- Au₂ZnAl₂ (010) in Pmmn, 4.3 Å film: PET-OMat-S (machine-learned potential) γ_surf 0.8 J/m^2
- Ba₂Hf₂ZrO₈ in C2/m: r²SCAN bulk modulus B 113 GPa
- Hf₅Co₂Pt in Fmmm: SOGGA density of states within about 0.4 eV of the Fermi energy 1.077 states/eV per atom
- Mg₃WO₆ in R3̄: GGA-PBEsol E_form -2.6 eV/atom
- ordered Ba₀.₅Sr₀.₅WO₄ (100) in I4̄m2, 11.8 Å film: HISS+SOC calculated band-gap energy 6.8 eV
- Cu2CrSnS4 in P-42m: r²SCAN density of states within about 0.4 eV of the Fermi energy 0.330 states/eV per atom, spin polarisation near the Fermi level 91.92 %, maximum local spin moment 3.699 μB
- SrBi₂O₄ in R3̄m: r2SCAN+D3(BJ) cell length a 3.967 Å, lattice parameter c 29.52 Å
- ordered Cs₀.₅Rb₀.₅SbS₂ in C2: GGA-PBEsol CBM effective mass 0.61 mₑ